Calculated properties

AlN, nearest-neighbor Sc$_\text{Al}$–Ge$_\text{Al}$ pair, charge -1, atom: Sc with 4 N at 1.99 to 2.14 Å, part of the defect; HSE06 ΔSCF on r2SCAN geometries (remark: such values missed their lab check, which had only other elements); ΔE$_B$(Sc 2p) relative to Sc_Al (q = 0) -1.04 eV
GaN, nearest-neighbor Sc$_\text{Ga}$–O$_\text{N}$ pair, charge +1, atom: Sc with 3 N at 2.04 to 2.06 Å and 1 O at 2.08 Å, part of the defect; PBEsol ΔSCF on r2SCAN geometries (remark: such values missed their lab check, which had only other elements); ΔE$_B$(Sc 2p) relative to Sc_Ga (q = 0) 0.85 eV
monoclinic ZrO$_2$ (P2$_1$/c), nearest-neighbor Sc$_\text{Zr}$–Nb$_\text{Zr}$ pair, charge 0, atom: Sc with 7 O at 2.06 to 2.28 Å, part of the defect; r2SCAN ΔSCF (remark: such values missed their lab check, which had only other elements); ΔE$_B$(Sc 2p) relative to Sc_Zr (q = -1) 0.29 eV; initial-state component of the Sc 2p XPS chemical shift, referenced to scandium substituting for zirconium in the -1 charge state 0.31 eV; final-state contribution to the Sc 2p core-level shift relative to Sc on the Zr site in charge state -1 -0.02 eV
monoclinic HfO$_2$, nearest-neighbor H$_\text{i}$–Sc$_\text{Hf}$ pair, charge 0, atom: Sc with 7 O at 2.10 to 2.21 Å and 1 H at 2.23 Å, part of the defect; r2SCAN ΔSCF (remark: such values missed their lab check, which had only other elements); ΔE$_B$(Sc 2p) relative to Sc_Hf (q = -1) 0.34 eV; initial-state component of the Sc 2p XPS chemical shift, referenced to scandium substituting for hafnium in the -1 charge state 0.35 eV; final-state contribution to the Sc 2p core-level shift relative to Sc on the Hf site in charge state -1 -0.01 eV